Calculated properties

When InAg (P21/m) is calculated with optB88-vdW, the theoretical electronic band gap is 0.00 eV.

When BaCaPH (P63mc) is calculated with mBJ, the theoretical lowest direct bandgap is 2.622 eV.

When LiYLuF7 (Amm2) is calculated with r2SCAN (remark: doubtful), the harmonic mean of the directional hole effective masses is 3.758 m_e.

We ran r2SCAN on Al3NiRu2 (P-3m1) and found that its volume is 12.7 Å³/atom.

When D022 MoNi3 (I4/mmm) is calculated with PBEsol, the N(E) within ~0.2 eV of EF is 0.750 states/eV per atom, the average Fermi velocity is 3.082 10⁵ m/s, the GH is 107.5 GPa, the Young's modulus (Voigt–Reuss–Hill average) is 283.3 GPa, the C11 is 350.3 GPa and the C12 is 229.2 GPa.

When ordered Ca3Mg0.5Cd1.5In0.5Ga0.5 (I4mm) is calculated with SevenNet-l3i5 (machine-learned potential), the C44 is 20.32 GPa, the maximum zone-centre phonon frequency ω_max of the modelled cell is 172.1 cm-1, the enthalpy of mixing ΔH_mix from the I4mm end members Ca6MgCd3Ga2 and Ca6MgCd3In2 is 4.228 meV/atom, the Poisson's ratio (Voigt–Reuss–Hill average) is 0.299, the speed of sound (longitudinal, polycrystalline) is 3.613 km s⁻¹ and the S-wave velocity of the polycrystalline material is 1.934 km s⁻¹.

When MnTiBaSb2O (Pmmm) is calculated with PBEsol, the speed of sound (longitudinal, polycrystalline) is 4.209 km s⁻¹, the S-wave velocity of the polycrystalline material is 2.294 km s⁻¹ and the θD from the mean sound velocity is 273.2 K.

We ran r2SCAN on BiMgRb (P4/nmm) and found that its volume is 36.0 Å³/atom.

We ran HSE06 on SnAg2MgTe4 (I-4) (+2.4% uniaxial deformation along [100]) and found that its softest optical mode frequency at q = 0 (negative if unstable) is 30.82 cm-1.

We ran WC on PdCs2Te2 (Immm) and found that its conduction-band effective mass is 0.62 m_e.

When FePdPt2 (P4/mmm) (-0.75% uniaxial strain along [110]) is calculated with LAK (remark: doubtful), the average Fermi velocity is 4.345 10⁵ m/s and the spin polarization near EF is -53.62 %.

We ran PET-MAD-S 1.6 (machine-learned potential) on MgBaOPo (P63mc) ((0001)-plane biaxial strain: +3%, cell clamped out of plane) and found that its softest optical mode frequency at q = 0 (negative if unstable) is 36.56 cm-1.

When Sn3Co2 (P-3m1) is calculated with r2SCAN, the N(E) within ~0.2 eV of EF is 0.447 states/eV per atom.

We ran PBEsol on GaPdBaSi2 (I4mm) and found that its volume is 20.0 Å³/atom.

We ran mBEEF on CrV (Pm-3m) and found that its theoretical electronic band gap is 0.00 eV.

We ran Stillinger-Weber (force field) on Cd4Zn3S6Se (R3m) and found that its bulk modulus K is 74 GPa.